DFT results

## low-cristobalite SiO2(101) (single-silanol coverage: 4.9 nm⁻²), band of the Si-O stretch of O bonded to Hf and Si (mixed with the Hf-O stretch of O bonded to Hf and Si; one mode per cell) at the reacting site before the step O-HfBr3* + H2S → O-HfBr2(SH)* + HBr (earlier: HfBr4 binds at O-H and loses Br as HBr), computational cell 1.6 nm² in area
r2SCAN+rVV10 results
remark: such values missed their lab check in r2SCAN+rVV10
harmonic wavenumber: 1024 cm-1
harmonic wavenumber with D in place of H: 1025 cm-1